First-principles data

crystal  symmetry  case  functional  remark  Voronoi spin population of the atom [electrons]
diamond cubic Si  Fd-3m  Cd on Si's site, charge 0, spin 1, about C3v symmetry, nucleus: Si with 4 Si at 2.31 to 2.36 Å, 2.31 Å from the atom with the most spin, mean of 3 alike  DD-PBE0 on HSE06 geometries  the ground state is unsure  0.012